HISS predicts that CsGeI3 (R3m) has a computed band gap by HISS of 1.26 eV and a computed excess of the least direct gap over the band gap by HISS of 0.00 eV. In the lab, it shows a band gap of 1.6 eV.

HISS predicts that Bi2InAlSe6 (R3m) has a computed band gap by HISS of 1.29 eV and a computed excess of the least direct gap over the band gap by HISS of 0.07 eV.